With optB88-vdW//rev-vdW-DF2, we obtain for SiH4* dissociation to SiH3* + H* on (CH3)3CN/Mo(110) with 2.9 (CH3)3CN species/nm² (1.75 nm² of surface per periodic cell) (remark: the same calculation in rev-vdW-DF2 missed its lab check on clean surfaces' barriers; it may split as it lands) an E_TS − E_IS, with the adsorbed reactant as initial state of 0.19 eV.

Calculations on CH2CH2I* dissociation to CH2ICH* + H* at the (110) surface of tungsten with optB88-vdW//rev-vdW-DF2 (remark: the same calculation in rev-vdW-DF2 missed its lab check; the path may rise further; only an estimate, as no saddle converged) yield an E_TS − E_IS, with the adsorbed reactant as initial state of 0.07 eV.

Calculations on the reaction CF3C(O)CC(O)CF(O)O* → CF3C(O)CC(O)CFO* + O* on Cu(111) with optB88-vdW//rev-vdW-DF2 (remark: the same calculation in rev-vdW-DF2 missed its lab check) yield an E_TS − E_IS, with the adsorbed reactant as initial state of 0.32 eV.

Calculations on CH3C(C)C(CH2)CH2* → CH2CCH2* + CH3CC* on Al-terminated RuAl(100) with RPBE//rev-vdW-DF2 yield an E_TS − E_IS, with the adsorbed reactant as initial state of 1.46 eV.

Calculations on the reaction Ru(CH2CHCHCH2)(CO)* → Ru(CH2CHCHCH2)* + CO* on Ru(0001) with RPBE//rev-vdW-DF2 yield an E_TS − E_IS, with the adsorbed reactant as initial state of 0.30 eV.

With RPBE//rev-vdW-DF2, we obtain for the reaction Si2H6* → 2 SiH3* on Si-terminated ZrSi2(021) (axes c < a < b) (remark: a pose with a barely broken bond is lower; DFT didn't follow the whole path; the reactant is unbound in this method, so this means little) an E_TS − E_IS, with the adsorbed reactant as initial state of 0.01 eV.

With RPBE//rev-vdW-DF2, we obtain for MoO2Cl(ad) → MoO2(ad) + Cl(ad) on β-Mo2N(001) (Mo/N-terminated) an E_TS − E_IS, with the adsorbed reactant as initial state of 0.50 eV.

With rev-vdW-DF2, we obtain for *SiF4 → *SiF3 + *F on C54-TiSi2(111) (Si-terminated) (remark: this method missed its lab check; DFT didn't follow the whole path) an E_TS − E_IS, with the adsorbed reactant as initial state of 0.78 eV and an E_TS relative to the gas-phase reactant of 0.59 eV.

Calculations on the dissociation of adsorbed CH2CCHCCH into adsorbed CHCCHCCH and H on the Al/Co-terminated CoAl(110) surface with RPBE//rev-vdW-DF2 yield an E_TS − E_IS, with the adsorbed reactant as initial state of 0.57 eV and an E_TS relative to the gas-phase reactant of -2.44 eV.

With r²SCAN+rVV10//rev-vdW-DF2, we obtain for the reaction HCO* → CH* + O* on Rh(111) precovered with 4.0 C per nm² (1.01 nm² cell) (remark: the same calculation in rev-vdW-DF2 missed its lab check on clean surfaces' barriers; the layer rearranges into a higher form than its reference, and a lower one may exist; the slab's lower magnetic state isn't used) an E_TS − E_IS, with the adsorbed reactant as initial state of 1.61 eV, a reverse activation energy relative to the separately adsorbed products of 1.68 eV and a change in transition-state energy from the clean surface, with both energies relative to the gas of 0.53 eV.

With r²SCAN+rVV10//rev-vdW-DF2, we obtain for the reaction CH2CNC* → CH2C* + CN* on Ni(111) (remark: the same calculation in rev-vdW-DF2 missed its lab check) an E_TS − E_IS, with the adsorbed reactant as initial state of 0.41 eV.

With RPBE//rev-vdW-DF2, we obtain for the reaction COOH* → CO* + OH* on Si-terminated Mo5Si3(110) an E_TS − E_IS, with the adsorbed reactant as initial state of 0.44 eV.